Computed values

| Formula | System | Method | Remark | Result |
|---|---|---|---|---|
| surface reaction Ru(cyclo[C(CHCH3)CHCHCHCHCH])(CH2CHCHCH2)_ads → Ru(CH2CHCHCH2)_ads + cyclo[C(CHCH3)CHCHCHCHCH]_ads on Ru(0001) | - | rev-vdW-DF2 | this method puts whole depositions too far uphill | reaction energy (each species adsorbed separately) -0.41 eV |
| clean (110) facet of W | reaction C2H5O* → C2H4 + OH* at a full inhibitor layer of ethanol (bound by EtOH → C2H5O* + ½ H2; 6.7 per nm²), 1.48 nm² cell | transition-state theory on rev-vdW-DF2//r2SCAN+rVV10 | r2SCAN+rVV10 missed its lab check on layers' densities and losses; the loss may only thin the layer; with estimated vibrations | log10 of the net rate per site in s⁻¹, ignoring competing reactions (150 °C) -5.7; log10 of the net rate per site in s⁻¹, ignoring competing reactions (250 °C) -2.1; log10 of the net rate per site in s⁻¹, ignoring competing reactions (350 °C) 0.5; log10 of the net rate per site in s⁻¹, ignoring competing reactions (450 °C) 2.3 |